Simulation summary

With ωB97X-D3(BJ), we obtain for gaseous RhClBr⁻ (triplet, anion of: bromochlororhodium) a d(Rh–Cl) of 2.320 Å, a d(Rh–Br) of 2.441 Å and a θ_Br-Rh-Cl of 180 deg.
With ωB97X-D3(BJ), we obtain for the ligand redistribution RhH(CO)4(g) + AlCl3(g) → RhCl(CO)4(g) + AlHCl2(g) a newly formed Rh–Cl bond distance in product 1 of 2.36 Å, a Mayer bond order of the new Rh-Cl bond in the first product of 0.90, a net atomic charge of Rh in the first product by Hirshfeld partitioning of 0.23 e, an Al-H bond length in the second product (bond formed by the reaction) of 1.56 Å, a Mayer bond order (MBO) of the newly formed Al–H bond in the second product of 0.96 and an Al Hirshfeld charge (product 2) of 0.54 e.
Calculations on gaseous RhCl2 (name: rhodium dichloride) with ωB97X-D3(BJ) yield a centre-to-ligand Rh–Cl distance of 2.204 Å and a Cl–Rh–Cl angle of 180 deg.
Calculations on the gas-phase abstraction TS connecting the reactants RhCl(CO)2 + SiCl3 to the products Rh(CO)2 + SiCl4 (doublet path) with ωB97X-D3(BJ) yield a length of the breaking Rh–Cl bond of 2.55 Å, a Mayer bond order for the Rh-Cl bond being cleaved of 0.42, an interatomic distance R(Si-Cl) of the incipient bond of 2.17 Å and a BO_Mayer(Si–Cl) of the forming bond of 0.86.
Calculations on the gas-phase protolysis Rh(C2H4)2(acac) + HCl → Rh(C2H4)2Cl + Hacac (Hacac: acetylacetone (enol), acac: acetylacetonate) with ωB97X-D3(BJ) yield a newly formed Rh–Cl bond distance in product 1 of 2.27 Å, a Mayer bond order of the new Rh-Cl bond in the first product of 0.83, a net atomic charge of Rh in the first product by Hirshfeld partitioning of 0.38 e, a H-O bond length in the second product (bond formed by the reaction) of 1.01 Å and a Mayer bond order (MBO) of the newly formed H–O bond in the second product of 0.86.